Computed values

1. MgZn$_2$O$_3$ (Pmm2), neutral $\mathrm{Va_{O}}$ defect (site 2 of 4), supercell of 24 atoms: DFT-r2SCAN avg. 1NN radial relaxation around the defect (+ outward, − inward) -0.137 angstrom, greatest distance moved by any host atom 0.275 angstrom
2. GeSi$_3$ (C2/m): HSE06@PBE calculated electronic band gap 1.09 eV
3. Au5Sb (R32), Bi substituting for Sb, 1 in 4: DFT-PBEsol unit-cell edge length a 5.224 angstrom, lattice constant c 13.95 angstrom, mean dopant-site bond length (CN = 12) 3.011 angstrom, volumetric strain based on volume per atom 1.048 %
4. NiPd (R-3m), (11-20) surface, 7.9 Å film: DFT-PBE density of states within about 0.2 eV of the Fermi energy 1.553 states/eV per atom, degree of spin polarisation around E$_F$ -70.14 %, maximum local spin moment 0.890 μ_B
5. GeSi$_2$N$_4$ (Pm), $\mathrm{Al_{Si}}$ defect (site 1 of 4), 1-in-12 replacement: DFT-PBEsol (remark: doubtful: the moment doesn't fit the electron count, so bands are partly filled on this k-mesh) total spin magnetic moment of the cell 0.778 μ_B, maximum local spin moment 0.092 μ_B
6. AuCrO2 (R-3m), (11-20) surface, 4.6 Å film: DFT-PBE electron affinity χ 4.27 eV
7. HfTiNbN$_3$ (I4mm): PET-OMat-S (machine-learned potential) Hill-averaged shear modulus G$_H$ 119.0 GPa, Hill-averaged Young's modulus 309.8 GPa, c$_{11}$ 460.3 GPa, c$_{12}$ 230.4 GPa, c$_{13}$ 127.2 GPa, c$_{33}$ 456.1 GPa
8. ScAlGa2S6 (R3): DFT-PBE enthalpy of mixing ΔH$_{mix}$ from the R3c end members ScGaS$_3$ and AlGaS$_3$ 5.030 meV atom⁻¹
9. cesium oxide (R$\bar{3}$m): revPBE (remark: doubtful: it includes the strain energy of another functional's geometry) ΔH$_f$ -0.84 eV/atom [measured: formation enthalpy = -82.1 kcal/mol (298 K)]
10. SrFe$_2$O$_3$ (Cmmm), (100)-oriented surface, t$_{film}$ = 5.8 Å: DFT-PBEsol work function 3.16 eV
11. RuCo2 (C2/m), (001) surface, 11.4 Å film: DFT-PBEsol density of states within about 0.2 eV of the Fermi energy 1.302 states/eV per atom, degree of spin polarisation around E$_F$ -11.70 %, maximum local spin moment 1.699 μ_B
12. TiNi$_2$Al (Fm$\bar{3}$m): DFT-PBE unit-cell edge length a 5.898 angstrom [measured: a = 5.87 Å (Cu2AlMn type (L21))]
13. Bi2Sb2Se3Te3 (Cm), sheet, 1 layer: HSE06@PBE (remark: doubtful) electron affinity χ 4.53 eV
14. HfNbC$_2$ (R$\bar{3}$m), (11$\bar{2}$0)-oriented surface, t$_{film}$ = 9.7 Å: rev-vdW-DF2 density of states within about 0.2 eV of the Fermi energy 0.379 states/eV per atom
15. MgMn$_6$Ge$_6$ (P6/mmm): PET-OMat-S (machine-learned potential) ΔH$_f$ -0.19 eV/atom
16. In (Fm-3m), (001) surface, 9.6 Å film: DFT-PBE density of states within about 0.2 eV of the Fermi energy 0.469 states/eV per atom
17. Ge$_2$Al$_2$S$_5$ (P$\bar{3}$m1): DFT-r2SCAN (remark: doubtful: it includes the strain energy of another functional's geometry) ΔH$_f$ -0.70 eV/atom
18. Ge6Si (C2/m), neutral Ge-on-Si antisite, 56-atom cell, Si-rich: DFT (LDA) (remark: doubtful: it includes the strain energy of another functional's geometry) defect formation energy -0.21 eV
19. CdAgAsO4 (Cmcm): RPBE (remark: doubtful: the gap is so narrow that the bands may be inverted) CBM effective mass 0.26 mₑ
20. Mg$_3$ZnO$_4$ (C2/m), (010)-oriented surface, t$_{film}$ = 7.5 Å: DFT-PBEsol surface energy per unit area 2.13 J/m2
21. CoCuSi4 (R-3m), Fe substituting for Co, 1 in 4: PW91 density of states within about 0.4 eV of the Fermi energy 0.296 states/eV per atom
22. RuNi (R$\bar{3}$m), (10$\bar{1}$0)-oriented surface, t$_{film}$ = 4.5 Å: DFT-PBE density of states within about 0.2 eV of the Fermi energy 1.911 states/eV per atom
23. PbSiGe$_2$ (I$\bar{4}$2d): DFT-PBE mean atomic volume 26.8 Å³/atom
24. Sb$_4$SeTe$_5$ (C2/m), (010)-oriented surface, t$_{film}$ = 6.3 Å: PBE+D3(BJ) work function 4.66 eV